[DFT-LDA] Zr2Ni (I4/mcm), under +1.2% of biaxial strain in the (001) plane: DOS within ~0.4 eV of EF = 1.067 states/eV per atom
[DFT-LDA] HfSiO (P4/nmm), Se substituting for O, 1 in 8: DOS within ~0.4 eV of EF = 0.238 states/eV per atom
[rVV10] VSnTe₄ (P2/m), neutral vanadium-site vacancy (v_V), 24-atom cell: DOS within ~0.4 eV of EF = 0.718 states/eV per atom, spin polarization near EF = 7.69 %, total spin moment ms of the cell = 1.382 μB, largest atomic spin magnetic moment = 1.297 μB
[DFT-LDA] HfWO₅ (Pm): DOS within ~0.4 eV of EF = 0.069 states/eV per atom
[r2SCAN meta-GGA] PtSeTe (Cm): DOS within ~0.4 eV of EF = 0.324 states/eV per atom
[DFT (PBEsol)] Fe3Co2Al (P4/mmm), neutral Fe vacancy (8-fold site), 24-atom cell: DOS within ~0.4 eV of EF = 0.795 states/eV per atom, spin polarization near EF = -47.82 %, total spin moment ms of the cell = 37.52 μB, largest atomic spin magnetic moment = 2.721 μB
[DFT-LDA] W₂SiGe (Pmm2): DOS within ~0.4 eV of EF = 0.366 states/eV per atom
[DFT-LDA] Pt₂CuAl₂ (P3m1), Li atom occupying a Pt lattice site (Li_Pt) (next to 5 Al, 3 Cu and 3 Pt), 1 in 12: DOS within ~0.4 eV of EF = 0.394 states/eV per atom
[r2SCAN meta-GGA] Hf₃TiN₄ (Pm-3m): DOS within ~0.4 eV of EF = 0.351 states/eV per atom
[r2SCAN meta-GGA] YPtIn (P31m): DOS within ~0.4 eV of EF = 0.585 states/eV per atom
[DFT-LDA] TaW₂MoS₈ (Pmm2): DOS within ~0.4 eV of EF = 0.215 states/eV per atom
[r2SCAN meta-GGA] Y₂Pd₂Pb (P4/mbm), neutral Pb-site vacancy (V_Pb), 30-atom cell: DOS within ~0.4 eV of EF = 0.533 states/eV per atom
[rev-vdW-DF2] MoReS2Te2 (Imm2): DOS within ~0.4 eV of EF = 0.408 states/eV per atom
[DFT (PBEsol)] TaRu₂Al (P4/mmm), Ge atom occupying an Al lattice site (Ge_Al), 25% Ge (remark: doubtful): DOS within ~0.4 eV of EF = 0.427 states/eV per atom
[r²SCAN+rVV10] WVS₄ (Amm2), under -3% of biaxial strain in the (10-10) plane: DOS within ~0.4 eV of EF = 0.179 states/eV per atom, spin polarization near EF = -37.60 %, largest atomic spin magnetic moment = 0.779 μB
[DFT (PBE)] Nb₄C₂PS (P-6m2), neutral C-site vacancy (V_C), under +2.4% of biaxial strain in the (0001) plane, 32-atom cell: DOS within ~0.4 eV of EF = 0.395 states/eV per atom